Calculated properties

We ran DFT (r2SCAN) on interstitial Mg (Mg_i) diffusion in MoSi2 in I4/mmm, tetragonal (remark: not checked against measurements) and found that its migration barrier within the (001) plane is 1.91 eV and its upper-bound activation energy for migration in three dimensions is 3.71 eV.

We ran RPBE on r²SCAN geometries on Rh migration by the vacancy mechanism in RuAl in Pm-3m (on Ru's site, paired with a vacancy of Ru) (remark: not checked against measurements; activation energies built on it missed their lab check) and found that its 3D migration barrier is 2.10 eV and its energy of the highest solute–vacancy exchange transition state above the lowest-energy solute–vacancy pair is 2.02 eV.